{"formula": "zinc-blende BN", "xc": "PBEsol", "lattice constant a [Å]": 3.608, "density [g/cm³]": 3.511, "mean distance to the nearest neighbour [Å]": 1.562, "mean distance from B to its 4 nearest neighbours [Å]": 1.562, "experiment": "a = 3.616 Å (cubic, 300 K), density 3.48 g/cm³ (cubic, zincblende, theoretical density)"}
{"formula": "CdSe", "sg": "#36", "xc": "LDA", "calculated band gap [eV]": 0.5, "experiment": "CdSe (phase not stated): band gap 1.8 eV (bulk value)"}